Computed values

At the MS0 level, Hf5Te4 [I4/m] shows an average DOS within approximately ±0.4 eV of the Fermi level of 0.528 states/eV per atom.
According to HISS, a neutral Pd vacancy defect in BaMg4Pd [Pmma] (24-atom supercell) has an average DOS within approximately ±0.4 eV of the Fermi level of 0.511 states/eV per atom.
According to GGA-PBEsol, a neutral Al vacancy defect (site 1 of 6) in Al6Cu3Ni [P3m1] (30-atom supercell) has an average DOS within approximately ±0.4 eV of the Fermi level of 0.201 states/eV per atom.
According to rev-vdW-DF2, Al substituting for Ga (12-fold site) in AgGa6 [P4/mmm] (1 in 24) has an average DOS within approximately ±0.4 eV of the Fermi level of 0.366 states/eV per atom.
At the PBEsol+SOC level, Si substituting for Be in BeCu [Pm-3m] (1 in 16) shows an average DOS within approximately ±0.4 eV of the Fermi level of 0.247 states/eV per atom.
At the r²SCAN level, Sb replacing Fe (6-fold site) in Fe3O4 [I4_1/amd] (sublattice concentration 1/12) shows an average DOS within approximately ±0.4 eV of the Fermi level of 0.499 states/eV per atom, a spin polarisation in the vicinity of the Fermi level of -99.99 %, a total spin moment per cell of 49 μ_B and a largest local spin magnetic moment μ_spin of 3.910 μ_B.
According to MS-B86bl, N substituting for S in a sheet of TaS2 (12.5% N) has an average DOS within approximately ±0.4 eV of the Fermi level of 0.380 states/eV per atom.
According to GGA-PBEsol, Cd substituting for Mg (next to 7 Ag, 4 Mg and 3 Pd) in Mg4Pd2Ag3 [P-3m1] (1 in 16) has an average DOS within approximately ±0.4 eV of the Fermi level of 0.343 states/eV per atom.
At the r²SCAN level, Ti replacing Hf in full-Heusler HfNi2Sn [Fm-3m] (sublattice concentration 1/8) shows an average DOS within approximately ±0.4 eV of the Fermi level of 0.503 states/eV per atom.
At the optPBE-vdW level, C replacing Ge (site 2 of 6) in Ge6SiSn3 [Cm] (sublattice concentration 1/18) shows an average DOS within approximately ±0.4 eV of the Fermi level of 0.108 states/eV per atom.
According to LDA, GaGeTe3 [P-31m] has an average DOS within approximately ±0.4 eV of the Fermi level of 0.317 states/eV per atom, a G_VRH of 14.91 GPa, a Hill Young's modulus EH of 38.18 GPa, an elastic stiffness constant C11 of 82.09 GPa, an elastic stiffness constant C12 of 29.63 GPa and an elastic stiffness constant C13 of 11.81 GPa.
According to optB86b-vdW, InPb3Ru2 [Fmmm] has an average DOS within approximately ±0.4 eV of the Fermi level of 0.851 states/eV per atom.
At the LDA level, As replacing Te in P2Pd7SnTe2 [I4/mmm] (sublattice concentration 1/4) (remark: doubtful: the average over energy may be far from the value at the Fermi level itself, and can even change the other way) shows an average DOS within approximately ±0.4 eV of the Fermi level of 0.386 states/eV per atom.
According to r²SCAN, AuPd8Sn2 [C2/m] has an average DOS within approximately ±0.4 eV of the Fermi level of 0.425 states/eV per atom.
At the r²SCAN level, a neutral Pd vacancy defect (site 1 of 2) in FeHfPd6 [P6_3/mmc] (32-atom supercell) shows an average DOS within approximately ±0.4 eV of the Fermi level of 0.457 states/eV per atom, a spin polarisation in the vicinity of the Fermi level of -26.63 %, a total spin moment per cell of 16.94 μ_B and a largest local spin magnetic moment μ_spin of 3.681 μ_B.
At the GAM level, W replacing Mo in MoPd6Zn [P4/mmm] (sublattice concentration 1/4) shows an average DOS within approximately ±0.4 eV of the Fermi level of 0.673 states/eV per atom.
At the WC level, Li replacing Mg in Au3CuMg [C2/c] (sublattice concentration 1/6) shows an average DOS within approximately ±0.4 eV of the Fermi level of 0.283 states/eV per atom.
According to GGA-PBEsol, Al6Co2PtRh3 [Cmmm] has an average DOS within approximately ±0.4 eV of the Fermi level of 0.436 states/eV per atom, a spin polarisation in the vicinity of the Fermi level of 11.97 %, a largest local spin magnetic moment μ_spin of 0.447 μ_B and a mixing enthalpy with respect to Cmmm PtCo5Al6 and Cmmm PtRh5Al6 of 12.11 meV per atom.
At the r²SCAN level, Sn replacing Pt (site 1 of 2) in AlPt2 [Pnma] (sublattice concentration 1/16) shows an average DOS within approximately ±0.4 eV of the Fermi level of 0.284 states/eV per atom.
According to GGA-PBEsol, Ag replacing Cu (site 1 of 2) in Cu3GaHf2 [Fmmm] (dopant: Ag, 8.33%) has an average DOS within approximately ±0.4 eV of the Fermi level of 0.643 states/eV per atom.
According to LDA, AlCoSi [P2_1/m] has an average DOS within approximately ±0.4 eV of the Fermi level of 0.452 states/eV per atom.
According to LDA, Ni replacing Co in inverse Heusler CoFe2Si [F-43m] (sublattice concentration 1/8) has an average DOS within approximately ±0.4 eV of the Fermi level of 0.785 states/eV per atom, a spin polarisation in the vicinity of the Fermi level of -19.72 %, a total spin moment per cell of 37.87 μ_B and a largest local spin magnetic moment μ_spin of 2.498 μ_B.
According to GGA-PBEsol, Ca replacing La in LaPt2Y [Amm2] (sublattice concentration 1/6) has an average DOS within approximately ±0.4 eV of the Fermi level of 0.634 states/eV per atom.
According to LDA, B2 AlNi has an average DOS within approximately ±0.4 eV of the Fermi level of 0.408 states/eV per atom.
According to r2SCAN+rVV10+SOC, Ba3Ge3PbSn2Sr3 [C2] has an average DOS within approximately ±0.4 eV of the Fermi level of 0.371 states/eV per atom.
At the r2SCAN+D3(BJ) level, a neutral Te vacancy defect (site 3 of 3) in Hf3S2SeTe3 [Cm] (27-atom supercell) shows an average DOS within approximately ±0.4 eV of the Fermi level of 0.357 states/eV per atom.
According to r2SCAN+rVV10, Fe substituting for Pd (next to 8 Pd and 4 Ta) in TaPd6Te [P4/mmm] (1 in 24) has an average DOS within approximately ±0.4 eV of the Fermi level of 0.509 states/eV per atom, a spin polarisation in the vicinity of the Fermi level of -11.50 %, a total spin moment per cell of 2.841 μ_B and a largest local spin magnetic moment μ_spin of 3.076 μ_B.
At the r²SCAN level, MnRhSi [Pnma] shows an average DOS within approximately ±0.4 eV of the Fermi level of 0.301 states/eV per atom, a spin polarisation in the vicinity of the Fermi level of -23.11 % and a largest local spin magnetic moment μ_spin of 3.758 μ_B.
According to r2SCAN+SOC, Bi replacing Sn (site 2 of 4) in Ge5SiSn4 [Cm] (sublattice concentration 1/12) has an average DOS within approximately ±0.4 eV of the Fermi level of 0.165 states/eV per atom.
According to LDA, neutral interstitial N in NO2Zr6 [Pnnm] (36-atom supercell) has an average DOS within approximately ±0.4 eV of the Fermi level of 0.570 states/eV per atom.
At the r²SCAN level, Ti replacing Nb in Mo3Nb2Ta [P4/mmm] (sublattice concentration 1/8) shows an average DOS within approximately ±0.4 eV of the Fermi level of 0.800 states/eV per atom.
According to HSE, Nb3TiC2Sn2 [P3m1] has an average DOS within approximately ±0.4 eV of the Fermi level of 0.406 states/eV per atom.